Calculated properties

The P-Mg pair (P_{N}–Mg_{Ga}) in wurtzite GaN (P63mc, no. 186) (charge 0, spin 1/2, about C3v symmetry, nucleus: Ga with 3 N at 1.92 to 1.95 Å and 1 P at 2.23 Å, 2.23 Å from the atom with the most spin, mean of 3 alike) was studied in HSE (remark: the sign means little, as η is near 1), where its e²qQ/h for ⁶⁹Ga equals 11.7 MHz and its EFG asymmetry (Vxx − Vyy)/Vzz equals 0.91.